Calculated properties

intermetallic FeCoNi₅ (R3m, no. 160) by PET-OMat-S (machine-learned potential) -> elastic constant C44 80.13 GPa, Poisson's ratio (Hill average) 0.277, longitudinal speed of sound in a polycrystal 5.772 km/s, transverse speed of sound in a polycrystal 3.208 km/s, elastic Debye temperature 479.8 K
TiTaMoCo (Imm2) by PET-OMat-S (machine-learned potential) (remark: without LO-TO splitting) -> highest zone-center phonon 263 cm⁻¹
YLaH₂I₄ (C2/m, no. 12) by HSE06+D3(BJ) (remark: doubtful: it includes the strain energy of another functional's geometry) -> formation energy -1.69 eV per atom
intermetallic Cr₆NiPt (Pm3̄, no. 200) by PET-OMat-S (machine-learned potential) -> longitudinal speed of sound in a polycrystal 5.505 km/s, transverse speed of sound in a polycrystal 2.695 km/s, elastic Debye temperature 392.3 K